DFT results

FePd₃ (#139) was studied in EAM (force field), where its elastic constant C44 equals 84.12 GPa, its Poisson's ratio (Hill average) equals 0.371, its longitudinal speed of sound in a polycrystal equals 4.958 km/s, its transverse speed of sound in a polycrystal equals 2.244 km/s and its elastic Debye temperature equals 312.6 K.